* MnYF7 [P2_1/c]: r2SCAN+U shear modulus 39.3 GPa, Young's modulus 97.3 GPa, Poisson ratio 0.24, density 3.92 g/cm³, hydrostatic bulk modulus 60.2 GPa, universal anisotropy index 1.5